Computed values

At the PET-MAD-S 1.6 (machine-learned potential) level, B2Mg (P6/mmm) (using the YB2 cell parameters) shows a lowest ω_opt(Γ) (< 0 if imaginary) of 191.1 cm⁻¹. According to GGA-PBEsol, Al2BP3 (I-4m2) (under uniaxial strain of -1% in the [100] direction) has a lowest ω_opt(Γ) (< 0 if imaginary) of 116.6 cm⁻¹, a mean κ_lat (T = 300 K) of 44.95 W/m-K, a lattice thermal conductivity perpendicular to the c axis at 300 K of 50.47 W/m-K and a Tr(κL)/3 at 300 K with zero isotopic mass variance of 45.32 W/m-K.